Simulation summary

## B3NbTa (Amm2), +0.5% uniaxial strain along [010]
MACE-MPA-0 (machine-learned potential) results
energy relative to the unstrained cell: 0.245 meV/atom
uniaxial stress, positive in tension: 1.549 GPa

## ZnAl2O4 spinel (Fd-3m), +3.6% biaxial strain in the (111) plane, other dimensions held
rigid-ion Morse (force field) results
energy relative to the unstrained cell: 37.07 meV/atom
mean in-plane stress, positive in tension: 16.23 GPa

## CuIO6Sr (P-31c), -1% biaxial strain in the (0001) plane
r2SCAN results
energy relative to the unstrained cell: 2.210 meV/atom
mean in-plane stress, positive in tension: -2.384 GPa

## TiNiSi-type GePtTi, -2.25% biaxial strain in the (001) plane
r2SCAN results
energy relative to the unstrained cell: 15.53 meV/atom
mean in-plane stress, positive in tension: -7.033 GPa

## BaZrPbO5 (C2/c), -1% biaxial strain in the (100) plane
MACE-MPA-0 (machine-learned potential) results
energy relative to the unstrained cell: 1.982 meV/atom
mean in-plane stress, positive in tension: -1.859 GPa

## orthorhombic perovskite MoO3Sr (Imma), +0.75% uniaxial strain along [001]
PBEsol results
energy relative to the unstrained cell: 0.424 meV/atom
uniaxial stress, positive in tension: 1.425 GPa

## AsBrCl2Mn3 (Pm), -1.5% biaxial strain in the (010) plane, other dimensions held
SevenNet-0 (machine-learned potential) results
energy relative to the unstrained cell: 1.679 meV/atom
mean in-plane stress, positive in tension: -0.604 GPa

## As2Ba3Be3H3P (R3), +1.6% biaxial strain in the (10-10) plane
r2SCAN results
energy relative to the unstrained cell: 3.391 meV/atom
mean in-plane stress, positive in tension: 1.924 GPa

## Ba2LaO6Ta (R-3), +1.5% uniaxial strain along [1-100]
MACE-MPA-0 (machine-learned potential) results
energy relative to the unstrained cell: 0.410 meV/atom
uniaxial stress, positive in tension: 1.608 GPa

## orthorhombic tridymite (O2Si) (C2221), -1% uniaxial strain along [100]
PBEsol results
energy relative to the unstrained cell: 0.493 meV/atom
uniaxial stress, positive in tension: -0.549 GPa

## α-O2Pb, -2.4% uniaxial strain along [100]
LDA results
remark: doubtful: it relaxed to a cell whose proportions differ from the given one's by over 8%
energy relative to the unstrained cell: 3.993 meV/atom
uniaxial stress, positive in tension: -3.700 GPa

## CdGa4SSb4 (R3m), +2.4% uniaxial strain along [11-20]
vdW-DF2 results
energy relative to the unstrained cell: 2.628 meV/atom
uniaxial stress, positive in tension: 1.195 GPa